compound; space group; case; functional; remark; result
aqueous Hf(OH)3-OHf(OH)3 + H3PO4 reaction (Hf–O cleavage, HfO2 cluster model); -; microsolvated by 4 extra waters, 1 mol/L etchant, metal binds the entering ligand first; ωB97M-V/C-PCM//B3LYP-D4; "this method missed its lab check; the metal has fewer neighbors than in many solids, so may react far more easily than its film; the metal may hold too few waters; ωB97M-V's barriers on metals are below measured ones; forms with a further bridge, which can be much lower, were left out"; "Gibbs free energy of activation ΔG‡ at 25 °C for the greatest climb from the reactants or any previously reached minimum 59.6 kJ/mol; log₁₀(k_TST/s⁻¹) per bond (25 °C, [etchant] = 1 M) 2.4"
amorphous InGaZnO4 network; -; reaction In-O + H2S → In-SH + H-O of one molecule with one In-O bond, reaction at one typical 2.19 Å bond, where the attacked In has 6 O ligands and the departing O binds 4 In at 108°, 112° and 139° to that bond; rev-vdW-DF2 on r²SCAN+rVV10 geometries; "not checked against measurements; a learned potential made the glass; other bonds change too; the search is unsure in glasses with a metal"; reactant complex energy with respect to the isolated molecule and the empty glass 2.53 eV
Au_6/1T-PtSe2 (monolayer); -; most favorable adsorption geometry found, cluster unreacted with the surface; HSE06+D3(BJ)//r²SCAN+rVV10; "the same calculation in r2SCAN+rVV10 missed its lab check; the flat form isn't level"; "E_b = [n E_adatom/slab − E_cluster/slab − (n − 1) E_slab]/n 1.06 eV; average binding energy per atom of the supported cluster, free-atom reference (positive = bound) 2.45 eV; energy cost of dividing into two surface-bound clusters with 4 and 2 atoms 2.03 eV"
indium zinc oxide (amorphous, 1 In per 2 Zn); -; "In atom (bonded to 5 O; 3.85 Å from the defect) at an O vacancy (charge 0; the missing O was bonded to 2 In and 1 Zn; nearest metals Zn at 1.6 Å, In at 1.7 Å, In at 1.8 Å, In at 3.3 Å and Zn at 3.6 Å)"; LAK on r²SCAN geometries; "such values missed their lab check, which had only other elements; a learned potential made the glass"; C_Q (e²qQ/h) of ¹¹⁵In 196 MHz
ZrO2:Sc,Cl (antipolar Pbca, Sc = 3.12% of cations, Cl = 1.56% of anions); -; cell and ions relaxed to zero stress, single Zr31ScO63Cl SQS cell; r²SCAN+rVV10; -; cell volume normalized per cation site 33.88 Å^3
molybdenum (Mo); Im-3m, #229; Sc dissolved; PBEsol on r²SCAN geometries; the same calculation in r2SCAN missed its lab check on differences between solutes; equilibrium activation enthalpy of vacancy-assisted diffusion, with its most stable site as the zero of energy 4.22 eV
bare β-Ga2O3(010); -; ordered monolayer of C6H6O (R-OH → RO* + H*, R = phenyl, H* on a surface anion); r²SCAN+rVV10 on rev-vdW-DF2 geometries; "this kind of calculation missed its lab check; at one density or more, includes a rearrangement of the surface"; grafting density σ with minimum energy per molecule (σ = 1.46, 2.91 or 4.37) 1.46 molecules/nm²
low quartz (silicon dioxide); -; Cu–Ga defect pair (Cu_i–Ga_Si), charge +1, spin 1/2, about C1 symmetry, nucleus: O with 2 Si at 1.63 to 1.64 Å, 2.67 Å from the atom with the most spin; DFT-HSE06; -; spin-up minus spin-down p occupation in the atom's PAW sphere 0.009 electrons
gas-phase proton-transfer reaction PtHF5 + H2 → PtH2F4 + HF; -; -; ωB97M-V//ωB97X-D3(BJ); "this method missed its lab check on activation energies; DFT didn't confirm the whole path; a species has a lower, rearranged form; strong spin-orbit coupling is left out"; enthalpy of the transition state at 298 K relative to the separated reactants for step 2 of 2 on the triplet pathway -131.9 kJ/mol
the aqueous cleavage of the P-O bond of PO(OH)2-OPO(OH)2 (a cluster model of phosphosilicate glass) by H3PO4; -; 3 further explicit waters, etchant at 1 mol/L, associative path; r²SCAN-D4/SMD//B3LYP-D4; this method missed its lab check; "complexation free energy at 25 °C (reactant complex minus separated reactants) -42.1 kJ/mol; free energy of TS1 (P–O formation with H transfer) relative to the isolated reactants at 25 °C 67.8 kJ/mol; G_rel of the intermediate (adduct, 25 °C, separated reactants as reference) 63.5 kJ/mol; G(TS2) − G(separated reactants) for P–O bond breaking with H transfer at 25 °C 57.6 kJ/mol; relative Gibbs energy of the post-reaction complex (25 °C, separated reactants as zero) -35.4 kJ/mol"
the reaction Ni(CO)4* → Ni(CO)3* + CO* on Ni-terminated δ-Ni2Si(100) (axes b < a < c) precovered with 2.9 N(CH3)2 per nm²; -; 1.05 nm² cell; harmonic transition-state theory on optB88-vdW//rev-vdW-DF2; "the same calculation in rev-vdW-DF2 missed its lab check on clean surfaces' barriers; the layer rearranges into a higher form than its reference, and a lower one may exist; an adsorbed state may be short-lived; it may split as it lands; the saddle is mainly another motion than the bond's breaking; may be too fast, as any rise to the separated fragments isn't counted"; "log10 of the forward rate constant in s⁻¹ at 200 °C 12.6; log10 of the forward rate constant in s⁻¹ at 300 °C 12.6; log10 of the forward rate constant in s⁻¹ at 400 °C 12.6"
rutile titania; -; Mn substituting for Ti (Mn_Ti), net magnetization 3 μB (q = 0), 4 μB (q = -1); DD-r²SCAN; "depends on the cell's size; the host also self-traps holes; such barriers missed their lab check, and real ones can be far lower"; "classical hole-capture energy barrier from the crossing of the configuration-coordinate curves, initial charge -1 0.12 eV; non-radiative hole-capture barrier by Marcus theory, starting from charge state -1 0.11 eV"
silicon dangling bond with two Si neighbors and one O neighbor, near the interface of an Al2O3/SiO2 bilayer on Si(001); -; 0.5 Å into the Si from interface 1, the upper (001) face of Si against SiO2, total charge 0, reaction: Si• + H2 → Si-H + H; RPBE; "one path at one site in one model; the released atom ends up bonded, not free; the same calculation in HSE06 missed its lab check"; "E_a (forward) 0.92 eV; reverse energy barrier 0.89 eV; ΔE_rxn 0.04 eV"
cobalt monosilicide (CoSi); P2_13, #198; free-standing (100) slab, 0.66 nm thick,, 12 atomic planes, top and bottom both Co/Si-terminated, each 0.87 Å from the next Co/Si layer inward as cut, ordered overlayer of 5.2 Cl adatoms per nm² on the upper surface; DFT-r2SCAN; magnetic here, unlike the bulk, perhaps spuriously; "z(Cl) − z(highest film atom) 1.90 Å; closest contact distance from adsorbed chlorine to any silicon atom 2.21 Å; closest contact distance from adsorbed chlorine to any cobalt atom 2.38 Å"
clean Re(0001); -; ordered monolayer of the amine C12H27N (R-NH2 → RNH2*, R = dodecyl), molecules packed at 4.36 per nm², 2 to a cell; optB88-vdW on rev-vdW-DF2 geometries; not checked against measurements; energy of reaction per attached molecule starting from the unfunctionalised substrate and the gas (negative if downhill) -2.30 eV
amorphous In2O3; -; "In atom (bonded to 5 O; to 4 O without the defect; 3.25 Å from the defect) at an O vacancy holding one H (charge -1; as H on metal; the missing O was bonded to 3 In; nearest metals In at 1.7 Å, In at 1.9 Å, In at 2.2 Å, In at 3.3 Å and In at 3.7 Å)"; LAK on r²SCAN geometries; "such values missed their lab check, which had only other elements; a learned potential made the glass; the structure isn't a minimum in HSE06; it may ionize in a larger cell; metals trap two of the electrons, and in HSE06 such forms are almost never as stable as charge +1"; C_Q (e²qQ/h) of ¹¹⁵In -163 MHz
zinc blende Zn0.67Mg0.33O with Sn on 4.17% of the cation sites and compensating vacancies on 4.17% of the cation sites; -; stress-free, one quasi-random Zn28Mg16Sn2O48 cell; r²SCAN+rVV10; -; cell volume normalized per cation site 23.83 Å^3
amorphous In-Zn oxide (In:Zn = 2:1); -; "O atom (bonded to 4 Zn; 2.91 Å from the defect) at interstitial H (charge -1; as H on metal; nearest metals In at 1.8 Å, Zn at 2.2 Å, Zn at 2.5 Å, In at 2.7 Å and In at 3.0 Å)"; DFT-r2SCAN; "such values missed their lab check; a learned potential made the glass; usually not the lowest form at this charge; includes a lasting rearrangement of the glass"; "oxygen-17 quadrupolar coupling C_Q -1.64 MHz; quadrupolar asymmetry parameter η_Q 0.89"
indium gallium oxide (amorphous, 1 In per 5 Ga); -; "Ga atom (with a share of the trapped electrons; neighbours O at 1.96, 2.01, 2.02 and 2.11 Å; nearest metal Ga at 2.45 Å; 3.15 Å from the defect) at interstitial H (charge -1; as a hydroxyl; nearest metals Ga at 2.3 Å, Ga at 2.8 Å, Ga at 2.8 Å, Ga at 2.8 Å and Ga at 3.2 Å)"; HSE06 on r²SCAN geometries; "such values missed their lab check; a learned potential made the glass; the structure isn't a minimum in HSE06; metals trap two of the electrons, and in HSE06 such forms are almost never as stable as charge +1"; "NQCC C_Q for Ga-71 -31.3 MHz; quadrupolar asymmetry parameter η_Q 0.63"
Ru interstitial inside the layer of free-standing monolayer 2H-WS2; -; -; rev-vdW-DF2; "the same atoms are lower as another defect; not checked against measurements"; E_form of the neutral defect relative to bulk hcp Ru 5.72 eV
intermediate in the aqueous cleavage of the Ge-Ge bond of Ge(GeH3)(OH)2-GeH3 (a cluster model of germanium) by HF; -; "2 further explicit waters, etchant at 1 mol/L, direct path with no adduct; at this point: with the bond broken and a new group on the center"; ωB97M-V/SMD//B3LYP-D4; -; "IAO charge on the central Ge atom 1.40 e; IAO charge on the leaving Ge -0.30 e; bond order (Wiberg) of the new Ge–F linkage 0.61"
gaseous InCl2(hfac); -; name: dichloro(hexafluoroacetylacetonato)indium; r²SCAN-D4//ωB97X-D3(BJ); not checked against measurements; "vertical IE 10.23 eV; adiabatic IE 9.79 eV; vertical electron affinity 1.99 eV; EA_adiab 2.70 eV; E(neutral) − E(anion) at the anion's equilibrium geometry 3.15 eV"
Ir-site Ag at the [1-10] symmetric tilt Σ3 (111) grain boundary in CsCl-type IrAl; -; one solute per 0.62 nm² of boundary area; DFT-PBEsol; "not checked against measurements; the fracture surfaces are metastable"; effect of solute on work of separation, per solute atom, Rice-Wang (positive = cohesion-enhancing, negative = embrittling), ground-state solute site on either fracture surface -2.04 eV
gas-phase proton-transfer reaction Sn(CH3)3F + HF → Sn(CH3)2F2 + CH4; -; -; ωB97X-D3(BJ); -; "length of the newly formed Sn–F bond in the first product 1.92 Å; Mayer bond index for the Sn-F bond formed in the first product 0.80; charge on Sn in the first product from Hirshfeld population analysis 0.70 e; r(H–C) for the bond formed in the second product 1.10 Å; Mayer bond order (MBO) of the newly formed H–C bond in the second product 1.00"